First-principles data

Task: estimate the TASK result for a Si vacancy with N in place of C beside it near the interface of nitrided SiO2 on the polar faces of 4H-SiC (d = 3.2 Å into 4H-SiC, interface 1, 4H-SiC (0001) (Si face)/nitrided SiO2) (remark: one site in one model; a broken-symmetry spin state; the same calculation in HSE06 missed its lab check).
Answer: Et − Ev (0/-1), 4H-SiC 1.08 eV